Calculations on a bilayer of GaSe-type GaInS2 (S-Ga-In-S from the bottom) on ZrS2 in AbC BaaB stacking (site letters run upward, cations lowercase and anions uppercase, layers constrained to equal in-plane lattice constants) with rev-vdW-DF2 (remark: not checked against measurements) yield an energy relative to AbC AccA stacking of 11.23 meV per unit cell, an interlayer spacing between the facing atomic planes of 3.059 Å, an electrostatic potential step (vacuum above minus below) of -406.5 mV, an interlayer shear mode of rigid layers of 14.4 cm-1 and an interlayer breathing mode of rigid layers of 32.7 cm-1.